First-principles data

[r²SCAN] tetragonal YPO₄(100) slab, terminated by O over YPO₂: filled surface states above valence top = 0.40 eV, empty surface states below conduction bottom = 0.54 eV, tensile surface stress averaged over directions = 1.4 N/m
[HSE] 4H-SiC (space group #186), oxygen–sulfur defect pair (OC–SC) (remark: O_C–S_C(+4) may not be converged): metastable transition level above valence band (+4/+3) = 1.08 eV, metastable transition level below conduction band (+4/+3) = 2.06 eV
[r²SCAN] Pd₃Se(110) slab (space group #63), terminated by Pd over Se: surface energy = 1.07 J/m2
[HSE] Si0.967Sn0.033 (space group Fd-3m), random alloy: theoretical band gap = 1.10 eV
[r²SCAN] Sr₂CuAgAs₂(11-24) slab (space group #187), terminated by Sr₂CuAgAs₂ over Sr₂CuAgAs₂: surface energy = 0.76 J/m2
[r2SCAN with HSE06 band edges] SrCaF4 (space group R-3m), Y on Ca's site (remark: further charges may be stable): unpaired electrons (charge +1) = 0.00, unpaired electrons (charge 0) = 1
[DD-RSH-CAM] ZnMoTeO₆ (space group #18), substitutional aluminum on the zinc site (AlZn) (remark: further charges may be stable): transition level above valence band (+1/0) = 4.00 eV, transition level below conduction band (+1/0) = 1.02 eV
[r2SCAN with HSE06 band edges] RuAsP (space group #31), phosphorus-site vacancy (VP): unpaired electrons (charge -1) = 0.00, unpaired electrons (charge -2) = 1
[r2SCAN+U] double perovskite Sr₂CoTeO₆, neutral oxygen-site vacancy (VO), in the oxygen-rich limit, 4e position at fractional coordinates 0.2, 0.01, 0.26: defect formation energy = 3.64 eV
[r2SCAN with HSE06 band edges] Ba₂LaTaO₆ (space group #12), substitutional magnesium on the lanthanum site (MgLa): unpaired electrons (charge +1) = 0.00, unpaired electrons (charge 0) = 1, unpaired electrons (charge -1) = 0.00
[r²SCAN] B2 RuAl(111) slab, terminated by Al over Ru: work function = 4.53 eV
[HSE] ZnSeO3 (space group Pbca), (010) surface, ending in O over ZnO, from the bulk band edges: electron affinity = 2.01 eV
[r2SCAN with HSE06 band edges] Hf₂RuPdBi₂ (space group #122), substitutional carbon on the bismuth site (CBi) (remark: further charges may be stable): transition level above valence band (+2/+1) = 0.17 eV, transition level below conduction band (+2/+1) = 0.38 eV, transition level above valence band (+1/0) = 0.45 eV, transition level below conduction band (+1/0) = 0.10 eV
[HSE] Zn₀.₂₅Mg₀.₇₅Te (space group #186), statistically disordered mixed crystal: theoretical band gap = 2.96 eV
[HSE] monoclinic ZrO2 (space group P21/c), F on O's site next to La on Zr's site: binding energy (positive if they attract) (F_O(+1) + La_Zr(0) → F_O–La_Zr(+1)) = 0.26 eV, binding energy (positive if they attract) (F_O(+1) + La_Zr(-1) → F_O–La_Zr(0)) = 0.47 eV
[r2SCAN+U] CoTa₂O₆(110) slab (space group #136), terminated by 2 O over O, from the bulk band edges: electron affinity = 4.44 eV